DFT results

## H_i in a-In-Ga-Zn-O (In:Ga:Zn = 4:2:3), Fermi level at the conduction band edge, relative to ½H2
DD-PBE0 results
remark: a learned potential made the glass; not checked against measurements
sample-to-sample standard deviation of the lowest-energy-site formation energy, charge state +1: 0.13 eV
s.d. across samples of the lowest-energy-site defect formation energy (charge state -1, hydride-only data for charge state -1): 0.38 eV

## H_i in a-In-Ga-Zn-O (In:Ga:Zn = 1:1:4), Fermi level at the conduction band edge, relative to ½H2
DD-PBE0 results
remark: a learned potential made the glass; not checked against measurements
sample-to-sample standard deviation of the lowest-energy-site formation energy, charge state +1: 0.15 eV
s.d. across samples of the lowest-energy-site defect formation energy (charge state -1, hydride-only data for charge state -1): 0.23 eV

## oxygen vacancy in amorphous mixed In–Zn oxide, metal ratio In:Zn = 1:3, Fermi level at the conduction band edge, relative to ½O2
HISS results
remark: a learned potential made the glass; not checked against measurements
sample-to-sample standard deviation of the lowest-energy-site formation energy, charge state +2: 0.42 eV
sample-to-sample standard deviation of the lowest-energy-site formation energy, charge state 0: 0.36 eV

## oxygen vacancy in amorphous mixed Ga–Zn oxide, metal ratio Ga:Zn = 5:1, Fermi level at the conduction band edge, relative to ½O2
HSE06 (relaxed in HSE06) results
remark: a learned potential made the glass; not checked against measurements
sample-to-sample standard deviation of the lowest-energy-site formation energy, charge state +2: 0.25 eV
sample-to-sample standard deviation of the lowest-energy-site formation energy, charge state 0: 0.18 eV

## interstitial H in amorphous Ga-Zn oxide (Ga:Zn = 1:2), Fermi level at the conduction band minimum, against ½H2
HSE06 hybrid DFT results
remark: a learned potential made the glass; not checked against measurements
sample-to-sample standard deviation of the lowest-energy-site formation energy, charge state +1: 0.22 eV
s.d. across samples of the lowest-energy-site defect formation energy (charge state -1, hydride-only data for charge state -1): 0.26 eV

## oxygen vacancy in 2:1:2 amorphous In-Ga-Zn oxide (In:Ga:Zn cation ratio), Fermi level at the conduction band edge, relative to ½O2
HSE06 hybrid DFT results
remark: a learned potential made the glass; not checked against measurements
sample-to-sample standard deviation of the lowest-energy-site formation energy, charge state +2: 0.12 eV
sample-to-sample standard deviation of the lowest-energy-site formation energy, charge state 0: 0.17 eV

## H_i in a melt-quenched a-InGaZnO4 model, dT/dt = -3 K/ps during the quench, Fermi level at the conduction band edge, relative to ½H2
HSE06 (relaxed in HSE06) results
remark: a learned potential made the glass; not checked against measurements
sample-to-sample standard deviation of the lowest-energy-site formation energy, charge state +1: 0.16 eV
s.d. across samples of the lowest-energy-site defect formation energy (charge state -1, hydride-only data for charge state -1): 0.13 eV

## oxygen vacancy in 1:4:1 amorphous In-Ga-Zn oxide (In:Ga:Zn cation ratio), Fermi level at the conduction band edge, relative to ½O2
HISS results
remark: a learned potential made the glass; not checked against measurements
sample-to-sample standard deviation of the lowest-energy-site formation energy, charge state +2: 0.38 eV
sample-to-sample standard deviation of the lowest-energy-site formation energy, charge state 0: 0.27 eV

## H interstitial in amorphous Ga-Zn-O (Ga:Zn = 1:5), Fermi level at the conduction band edge, relative to ½H2
r2SCAN meta-GGA results
remark: a learned potential made the glass; not checked against measurements
sample-to-sample standard deviation of the lowest-energy-site formation energy, charge state +1: 0.12 eV
s.d. across samples of the lowest-energy-site defect formation energy (charge state -1, hydride-only data for charge state -1): 0.28 eV

## H interstitial in amorphous Ga-Zn-O (Ga:Zn = 1:1), Fermi level at the conduction band edge, relative to ½H2
HSE06 (relaxed in HSE06) results
remark: a learned potential made the glass; not checked against measurements
sample-to-sample standard deviation of the lowest-energy-site formation energy, charge state +1: 0.07 eV
s.d. across samples of the lowest-energy-site defect formation energy (charge state -1, hydride-only data for charge state -1): 0.31 eV

## interstitial H in amorphous In-Ga-Zn oxide (In:Ga:Zn = 3:2:1), Fermi level at the conduction band minimum, against ½H2
HSE06 hybrid DFT results
remark: a learned potential made the glass; not checked against measurements
sample-to-sample standard deviation of the lowest-energy-site formation energy, charge state +1: 0.15 eV
s.d. across samples of the lowest-energy-site defect formation energy (charge state -1, hydride-only data for charge state -1): 0.21 eV

## an O vacancy in amorphous Ga2O3, Fermi level at the conduction band minimum, against ½O2
HISS results
remark: a learned potential made the glass; not checked against measurements
sample-to-sample standard deviation of the lowest-energy-site formation energy, charge state +2: 0.44 eV
sample-to-sample standard deviation of the lowest-energy-site formation energy, charge state 0: 0.22 eV

## interstitial H in amorphous In-Ga-Zn oxide (In:Ga:Zn = 2:1:1), Fermi level at the conduction band minimum, against ½H2
HISS results
remark: a learned potential made the glass; not checked against measurements
sample-to-sample standard deviation of the lowest-energy-site formation energy, charge state +1: 0.17 eV
s.d. across samples of the lowest-energy-site defect formation energy (charge state -1, hydride-only data for charge state -1): 0.18 eV

## oxygen vacancy in 5:1:3 amorphous In-Ga-Zn oxide (In:Ga:Zn cation ratio), Fermi level at the conduction band edge, relative to ½O2
HSE06 hybrid DFT results
remark: a learned potential made the glass; not checked against measurements
sample-to-sample standard deviation of the lowest-energy-site formation energy, charge state +2: 0.11 eV
sample-to-sample standard deviation of the lowest-energy-site formation energy, charge state 0: 0.20 eV

## a-In2O3:H_i, Fermi level at the conduction band edge, relative to ½H2
r2SCAN meta-GGA results
remark: a learned potential made the glass; not checked against measurements
sample-to-sample standard deviation of the lowest-energy-site formation energy, charge state +1: 0.06 eV
s.d. across samples of the lowest-energy-site defect formation energy (charge state -1, hydride-only data for charge state -1): 0.24 eV

## H_i in a-In-Ga-Zn-O (In:Ga:Zn = 3:1:1), Fermi level at the conduction band edge, relative to ½H2
HISS results
remark: a learned potential made the glass; not checked against measurements
sample-to-sample standard deviation of the lowest-energy-site formation energy, charge state +1: 0.14 eV
s.d. across samples of the lowest-energy-site defect formation energy (charge state -1, hydride-only data for charge state -1): 0.18 eV

## H interstitial in amorphous In-Ga-O (In:Ga = 1:2), Fermi level at the conduction band edge, relative to ½H2
HSE06 hybrid DFT results
remark: a learned potential made the glass; not checked against measurements
sample-to-sample standard deviation of the lowest-energy-site formation energy, charge state +1: 0.13 eV
s.d. across samples of the lowest-energy-site defect formation energy (charge state -1, hydride-only data for charge state -1): 0.11 eV

## H interstitial in amorphous In-Zn-O (In:Zn = 2:1), Fermi level at the conduction band edge, relative to ½H2
r2SCAN meta-GGA results
remark: a learned potential made the glass; not checked against measurements
sample-to-sample standard deviation of the lowest-energy-site formation energy, charge state +1: 0.17 eV
s.d. across samples of the lowest-energy-site defect formation energy (charge state -1, hydride-only data for charge state -1): 0.17 eV

## H interstitial in amorphous In-Zn-O (In:Zn = 1:5), Fermi level at the conduction band edge, relative to ½H2
r2SCAN meta-GGA results
remark: a learned potential made the glass; not checked against measurements
sample-to-sample standard deviation of the lowest-energy-site formation energy, charge state +1: 0.10 eV
s.d. across samples of the lowest-energy-site defect formation energy (charge state -1, hydride-only data for charge state -1): 0.28 eV

## H_i in a-In-Ga-Zn-O (In:Ga:Zn = 1:3:6), Fermi level at the conduction band edge, relative to ½H2
HSE06 (relaxed in HSE06) results
remark: a learned potential made the glass; not checked against measurements
sample-to-sample standard deviation of the lowest-energy-site formation energy, charge state +1: 0.12 eV
s.d. across samples of the lowest-energy-site defect formation energy (charge state -1, hydride-only data for charge state -1): 0.34 eV

## an O vacancy in amorphous In-Ga-Zn oxide (In:Ga:Zn = 1:1:2), Fermi level at the conduction band minimum, against ½O2
DD-PBE0 results
remark: a learned potential made the glass; not checked against measurements
sample-to-sample standard deviation of the lowest-energy-site formation energy, charge state +2: 0.27 eV
sample-to-sample standard deviation of the lowest-energy-site formation energy, charge state 0: 0.17 eV

## H_i in a-In-Ga-Zn-O (In:Ga:Zn = 2:2:1), Fermi level at the conduction band edge, relative to ½H2
HSE06 hybrid DFT results
remark: a learned potential made the glass; not checked against measurements
sample-to-sample standard deviation of the lowest-energy-site formation energy, charge state +1: 0.18 eV
s.d. across samples of the lowest-energy-site defect formation energy (charge state -1, hydride-only data for charge state -1): 0.24 eV

## H_i in a-In-Ga-Zn-O (In:Ga:Zn = 3:1:2), Fermi level at the conduction band edge, relative to ½H2
HSE06 hybrid DFT results
remark: a learned potential made the glass; not checked against measurements
sample-to-sample standard deviation of the lowest-energy-site formation energy, charge state +1: 0.13 eV
s.d. across samples of the lowest-energy-site defect formation energy (charge state -1, hydride-only data for charge state -1): 0.19 eV